Calculated properties

r2SCAN meta-GGA gives Ti3Pt2Ni (P21/m) (remark: doubtful: it relaxed to a cell whose proportions differ from the given one's by over 8%) an energy of formation of -0.81 eV per atom. WC predicts that tetragonal Zn₂OS (I4̄2d) (remark: doubtful: it includes the strain energy of another functional's geometry) has an energy of formation of -1.09 eV per atom. DFT (PBEsol) predicts that Hf5Ru4Zn (P4/mmm) has an energy of formation of -0.65 eV per atom. PBEsol+D3 gives monoclinic K₂Cd₂F₂BrCl₃ (Pm) (remark: doubtful: it includes the strain energy of another functional's geometry) an energy of formation of -1.92 eV per atom. SevenNet-l3i5 (machine-learned potential) predicts that scheelite-type potassium pertechnetate (I4₁/a) has an energy of formation of -1.70 eV per atom. In the lab, it shows a formation enthalpy of -1035.1 kJ/mol (298 K). DFT (PBEsol) predicts that orthorhombic LuAlSi (Cmcm) has an energy of formation of -0.64 eV per atom. r2SCAN meta-GGA predicts that rhombohedral Ge₂Si₇C (R3m) has an energy of formation of 0.21 eV per atom. r²SCAN+rVV10 gives tetragonal In₄AlSb₅ (I4̄m2) an energy of formation of -0.20 eV per atom. r²SCAN-L gives tetragonal Ru₃GeSi₂ (P4/mmm) (remark: doubtful: it includes the strain energy of another functional's geometry) an energy of formation of -0.37 eV per atom. DFT (PBEsol) predicts that orthorhombic Fe₂Rh₂Pt₅ (Fmmm) has an energy of formation of -0.13 eV per atom. mBEEF predicts that trigonal ZrW₂O₈ (zirconium tungstate) (P3̄m1) (remark: doubtful: it includes the strain energy of another functional's geometry) has an energy of formation of -2.70 eV per atom. r2SCAN meta-GGA gives Pb2HgS2I2 (C2/m) an energy of formation of -0.68 eV per atom.